Computed values

α-cristobalite SiO2(101) with 4.9 Q3 silanols per nm², etch step H(g) → H (on its neighbour O), with none of the surface's bonds parted, though O-Si is stretched to 2.3 Å (the first reaction of H• near the Si-O back bond of (*O)2(*S)SiF; S in place of one of the site's O neighbours), 1.63 nm² supercell / HSE06-D3(BJ)//r2SCAN+rVV10 (remark: not checked against measurements) / adsorption energy of the unreacted molecule (negative = exothermic) -0.04 eV / product energy with respect to the separated reactants 0.82 eV
α-Al2O3(0001) hydroxylated to 15.3 bridging OH/nm², reaction O-H* + Al(acac)3 → O-Al(acac)2* + Hacac (first ligand exchange), cell area 1.37 nm² / HSE06-D3(BJ)//r2SCAN+rVV10 (remark: not checked against measurements; a bond of the adsorbed molecule has already changed; includes a rearrangement of the surface) / energy of adsorption of the unreacted species (exothermic taken as negative) -1.61 eV
H-terminated Ge(110) (one H per surface Ge atom), etch step (*Ge)(*GeH)2Ge(NH2) + HF(g) → (*Ge)(*GeH)GeF(NH2) + *GeH2 (HF breaking the Ge-Ge chain bond), cell area 1.36 nm² / HSE06-D3(BJ)//r2SCAN+rVV10 (remark: not checked against measurements) / adsorption energy of the pre-reaction complex (negative if exothermic) -0.60 eV / energy of reaction (infinitely separated reactants to product) 0.89 eV / energy of reaction from isolated reactants to product at the most favorable site sampled 0.73 eV